First-principles data

- Y–O bond cleavage in the yttrium silicate cluster model Y(OH)2(H2O)–OSi(OH)3 by HF with H3O⁺ in aqueous solution, 3 further explicit waters, etchant at 1 mol/L, its parts already together, a path on which the metal first binds the new group: r²SCAN-D4/SMD//B3LYP-D4 (remark: this method missed its lab check; the change with temperature is unreliable; the metal has fewer neighbors than in many solids, so may react far more easily than its film; the metal may hold too few waters; ωB97M-V's barriers on metals are below measured ones; forms with a further bridge, which can be much lower, were left out) log10 of the Eyring rate per bond in s⁻¹ (80 °C, 1 mol/L of preassociated etchant) 5.8
- Ti in place of one Pd atom 4.5 Å below the Pd(111) surface: BEEF-vdW on rescaled rev-vdW-DF2 geometries (remark: the same calculation in rev-vdW-DF2 missed its lab check on pure metals) substitution energy (Ti taken from solid Ti, Pd returned to solid Pd) -3.16 eV
- HfZrO4 (space group P-1), Er on Hf's site, an ordered alloy: r2SCAN meta-GGA distance from the Er atom to its nearest neighbour, O (charge 0) 2.15 Å, displacement of the Er atom from the lattice site (charge 0) 0.06 Å
- monoclinic HfO2(-111) with hydroxyl coverages of 2.3 OH/nm² (terminal) and 2.3 OH/nm² (bridging), reaction O-H* + O-Hf(MeCp)2(OMe)* → (O)2Hf(MeCp)2* + MeOH (later ligand exchange; following O-H* + Hf(MeCp)2Me(OMe) → O-Hf(MeCp)2(OMe)* + CH4; the grafted Hf is bonded to one O of the surface), 1.31 nm² cell: ωB97M-V//r²SCAN+rVV10 (remark: not checked against measurements) reaction energy (to the separated products, at the best site found) 1.75 eV